Computed values

Crystal, Space group, Case, Functional, Remark, Result
single P atom adsorbed on Au(111), -, -, transition-state theory on RPBE with r2SCAN+rVV10's prefactor, the same calculation in r2SCAN+rVV10 missed its lab check on barriers, rate per path of hopping in the easiest direction (25 °C) 5.7e+06 s⁻¹; rate per path of hopping in the easiest direction (100 °C) 9.3e+07 s⁻¹; rate per path of hopping in the easiest direction (250 °C) 2.2e+09 s⁻¹; rate per path of hopping in the easiest direction (400 °C) 1.3e+10 s⁻¹
a-In2O3, -, "O atom (bonded to 4 In; 3.52 Å from the defect) at an O vacancy (charge 0; the missing O was bonded to 4 In; nearest metals In at 1.8 Å, In at 1.9 Å, In at 2.2 Å, In at 2.9 Å and In at 3.5 Å)", r²SCAN, not checked against measurements; a learned potential made the glass; it may ionize in a larger cell; with the core hole its sign may differ, initial-state O 1s binding-energy shift (relative to its element's mean in the defect-free film) 0.11 eV; initial-state O 1s binding-energy shift (relative to the same atom without the defect) -0.01 eV
ferroelectric orthorhombic HfO2, -, "Zr incorporated on the Hf sublattice, charge -1, spin 1/2, about C1 symmetry, nucleus: Hf with 7 O at 2.04 to 2.27 Å, 3.52 Å from the atom with the most spin", HSE06, the electron may be partly the host's own, net spin on the atom (in its Voronoi cell) 0.004 electrons; net d spin on the atom (in its PAW sphere) 0.003 electrons
"dmbd (2,3-dimethylbutadiene) H-loss step Ru(dmbd)(CO)3* → Ru(CH3C(CH)C(CH2)CH3)(CO)3* + H* on Ru(0001) precovered with 7.5 CO per nm²", -, "1.59 nm² cell, dmbd: 2,3-dimethylbutadiene", optB88-vdW//rev-vdW-DF2, "the same calculation in rev-vdW-DF2 missed its lab check on clean surfaces' barriers; the barrier may be too high, as the path starts above the reactants' lowest state; only an estimate, as no saddle converged; it binds differently on the clean surface", "energy of the transition state less that on the clean surface, both relative to the gas 1.25 eV"
Si substituting for Ti at the Σ3 (112)[1-10] symmetric tilt grain boundary in rock-salt TiN, -, one solute per 0.88 nm² of boundary area, RPBE, not checked against measurements, Rice-Wang change in the work of separation per solute atom (negative if embrittling) (solute at its most stable site on either fracture surface) -1.47 eV
monoclinic Ga2O3, -, "Li incorporated on the Ga sublattice next to In incorporated on the Ga sublattice, charge -2, on the Ga site with 6 O at 1.94 to 2.07 Å, atom: O with 2 Ga at 1.81 to 1.97 Å, 1 Li at 2.10 Å and 1 In at 2.13 Å, 2.1 Å from the defect", r2SCAN ΔSCF, such values missed their lab check, core-level O 1s binding-energy shift (relative to the same site in the perfect crystal) -1.38 eV; core-level O 1s binding-energy shift (relative to the mean over O's sites in the perfect crystal) -1.28 eV; initial-state part of the O 1s shift (relative to the same site in the perfect crystal) -1.52 eV; final-state (screening) part of the O 1s shift (relative to the same site in the perfect crystal) 0.14 eV
interstitial C near the interface of nitrided SiO2 on the polar faces of 4H-SiC, -, "5.4 Å into the 4H-SiC from interface 2, the C face, (000-1), of 4H-SiC against nitrided SiO2, bonded to 1 C + 2 Si at charge +2, bonded to 4 Si at charge -2, Fermi level at the VBM of 4H-SiC, against graphite", HSE06, one site in one model; not checked against measurements, formation energy (charge +2) 4.18 eV; formation energy (charge +1) 4.93 eV; formation energy (charge 0) 6.42 eV; formation energy (charge -1) 9.12 eV
bare (110)-oriented W, -, "band of the skeletal bend at C bonded to Mo and O (mixed with the skeletal bend at Mo bonded to five C and four W; 4 modes per cell) at the reacting site after the step Mo(CO)6 → Mo(CO)5* + CO*, 1.1 nm² per periodic cell", r2SCAN+rVV10, the product may have lower forms, share of the named motion in the band 38 %
"bare Ge(100), with buckled dimers (p(2×2))", -, "gain peak (mostly the antisymmetric deformation of CH3 bonded to N; the higher in wavenumber of 2 such) in the infrared difference spectrum (after less before, reacting groups only, field normal to the surface, 20 cm-1 line width) of the step Hf(NMe2)4 → Hf(NMe2)3* + NMe2*, 1.3 nm² cell", r2SCAN+rVV10, not checked against measurements; the product may have lower forms, "infrared intensity gained (per cell, as that of one line of the same height) 6.8 km/mol"
the reaction CH3N(CH)CH2* → CH3NCH2* + CH* on Pt(111), -, -, rev-vdW-DF2, -, C-N distance in the transition state (breaking bond) 2.37 Å; magnitude of the transition state's imaginary frequency (rigid slab) 214 cm-1; net Bader charge on the adsorbate in the transition state -0.13 e; zero-point correction to the forward barrier -0.14 eV
4H-SiC, "P6_3mc, No. 186", "N incorporated on the C sublattice next to Mg incorporated on the Si sublattice, 4H polytype, charge +1, spin 1, on the hexagonal site of C and the quasi-cubic site of Si, about Cs symmetry, nucleus: Si with 4 C at 1.85 to 1.88 Å, 1.85 Å from the atom with the most spin, mean of 2 alike, the higher in isotropic coupling's size of 2 such", DD-PBE0 on HSE06 geometries, the isotropic part lacks core polarization, isotropic ²⁹Si hyperfine coupling a 12.0 MHz; axial ²⁹Si hyperfine coupling b (A∥ = a + 2b) 0.23 MHz
α-Al2O3, -, "Ga incorporated on the Al sublattice next to C incorporated on the O sublattice, charge +2, atom: C with 2 O at 1.52 to 1.56 Å, 1 Ga at 1.98 Å and 2 Al at 2.05 to 2.13 Å, part of the defect", PBEsol ΔSCF on r2SCAN geometries, "such values missed their lab check; less sure, as charge may have moved towards the hole", core-level C 1s binding-energy shift (relative to C on Al's site at charge +1) -4.24 eV
diamond cubic Si, -, "interstitial Ni next to a substitutional S impurity, charge +1, spin 1/2, about C1 symmetry, nucleus: Si with 4 Si at 2.34 to 2.35 Å, 5.23 Å from the atom with the most spin", DD-PBE0 on HSE06 geometries, -, net spin on the atom (in its Voronoi cell) 0.016 electrons
near-interface N dangling bond back-bonded to two Si and one Ga for Si3N4 on polar GaN faces, -, "1.3 Å into the amorphous Si3N4 from interface 1, the Ga face, (0001), of GaN against Si3N4, Fermi level at the VBM of GaN, against H2 molecules", HISS, one site in one model; not checked against measurements, formation energy from the H-passivated site (charge +1) 1.15 eV; formation energy from the H-passivated site (charge -1) 3.78 eV
the reaction Si2H6* → SiH3SiH2* + H* on Ni/Si-terminated NiSi(111) precovered with 8.6 CO per nm², -, 1.16 nm² cell, rev-vdW-DF2, "this method missed its lab check on clean surfaces' barriers; the surface itself rearranges; the layer rearranges into a higher form than its reference, and a lower one may exist", activation barrier from the adsorbed reactant 1.19 eV; reverse activation barrier from the separately adsorbed products 1.10 eV; energy of the transition state relative to the gas-phase reactant 0.84 eV
aqueous-phase hydrolysis of the Si-O linkage by H3O⁺ in the Si(OH)2F-OSi(OH)3 cluster representing SiO2, -, "microsolvated by 6 extra waters, 1 mol/L etchant, associative route", ωB97M-V/C-PCM//B3LYP-D4, "this method missed its lab check; probably too high, as the hydronium must stay beside the bond", "Gibbs energy barrier at 25 °C (largest rise from the reactants or any minimum reached first) 72.0 kJ/mol; log10 of the Eyring rate per bond in s⁻¹ (25 °C, 1 mol/L of etchant) 0.2"
Ru diffusion along the Σ = 9 (114)[1-10] symmetric tilt boundary in body-centered cubic Mo, -, -, PBEsol, the same calculation in r2SCAN missed its lab check, segregation energy from its most stable site in bulk Mo (negative if bound) -1.12 eV
"La2O3(0001) (hexagonal, hydroxylated, 10.0 OH/nm²)", -, "Al atom (in AlClHO; bonded to O and Cl, and to 2 O of the surface) of the adsorbed product of the step O-AlCl2* + H2O → O-AlCl(OH)* + HCl (earlier: AlCl3 monomer binds at O-H and loses Cl as HCl), 0.83 nm⁻² coverage", PBEsol ΔSCF on r2SCAN+rVV10 geometries, "not checked against measurements; one of several forms of this termination; the surface is metastable, as it has a lower form; the product may have lower forms; a little less sure, as it converged slowly", core-level Al 2p3/2 binding-energy shift (relative to Al bonded to 3 Cl in gaseous AlCl3) -5.11 eV
rutile GeO2, -, "F incorporated on the O sublattice, charge state +1", PBEsol (partly with r2SCAN force constants) + T-matrix, not checked against measurements; the defect's scattering is probably a little low; a charged defect's resonance can depend on the cell's size, "lowest resonant phonon-scattering frequency (sharp or broad, from the scattering phase shifts) 5.9 THz"
zincblende ZnS, "F-43m, No. 216", "P incorporated on the S sublattice, total magnetic moment 1 μB for q = +2 and 0 μB for q = +1", DD-r2SCAN, one charge is never the lowest (negative U), mass-weighted displacement ΔQ between the charge states (+2/+1) 4.64 amu^½ Å; largest displacement of an atom between the charge states (+2/+1) 0.45 Å
amorphous In-Ga-Zn oxide (In:Ga:Zn = 2:1:1), -, "mean spectrum of 64 random O atoms, defect-free, 1 eV broadening, energy scale calibrated to ZnO's measured peak", LAK with a full core hole on r2SCAN geometries, such values missed their lab check; a learned potential made the glass, onset of the O K-edge absorption (where the cross-section reaches 0.25 Mb) 531.76 eV; centroid of the O K-edge absorption (over 528 to 548 eV) 538.41 eV; peak energy of the O K-edge absorption (the only peak) 533.8 eV
"hydroxylated monoclinic ZrO2(001), with 7.5 bridging OH per nm²", -, "reaction O-AlMe(OiPr)* + H2O → O-Al(OH)(OiPr)* + CH4 (co-reactant's ligand exchange; following O-H* + AlMe2(OiPr) → O-AlMe(OiPr)* + CH4; the grafted Al is bonded to two O and one OH of the surface), A_cell = 1.07 nm²", r2SCAN+rVV10, not checked against measurements, "adsorption energy before reaction (negative if bound) -1.04 eV; reaction energy (from the separated reactants to the separated products) -1.10 eV; reaction energy (from the separated reactants to the separated products, at the best site found) -1.63 eV; reaction energy (from the separated reactants to the adsorbed products, before desorption) -1.26 eV; desorption energy of the gaseous product 0.16 eV"
transition state of the gas-phase oxidative addition Rh(Me-amd)(CO)2 + CH4 → RhH(Me-amd)(CH3)(CO)2, -, "singlet path; Me-amd: N,N'-dimethylacetamidinate", ωB97X-D3(BJ), -, C-H distance (breaking bond) 1.54 Å; C-H Mayer bond order (breaking bond) 0.37; Rh-C distance (forming bond) 2.17 Å; Rh-C Mayer bond order (forming bond) 0.66; Rh-H distance (forming bond) 1.57 Å; Rh-H Mayer bond order (forming bond) 0.66
"freestanding HfO2 membrane with (111) faces and 6 cation layers, derived from the polar oIII polymorph (Pca2_1)", -, "polarization along c, 1×2 surface cell, positive and negative polar surfaces bearing 2 OH⁻ and 2 H⁺ respectively, Y-doped (2 on Hf sites, with 1 O vacancy, per 90 Å² cell), dopants in the surface cation layer on the positive side", r2SCAN+rVV10, not checked against measurements; sensitive to the arrangement of H, change on doping in the vacuum-level step (polarization's positive face minus polarization's negative face) -0.01 eV